Simulation summary

YFePt6 (space group P4/mmm) was studied in DFT (r2SCAN), where its distance between the nearest iron and platinum atoms equals 2.73 angstrom, its shortest Pt–Pt distance equals 2.73 angstrom and its distance between the nearest yttrium and platinum atoms equals 2.83 angstrom.

Within r²SCAN+U+rVV10, triclinic Cs6Co3Br14 (space group P1, #1) is found to have a distance between the nearest cobalt and bromine atoms of 2.38 angstrom and a distance between the nearest cesium and bromine atoms of 3.51 angstrom.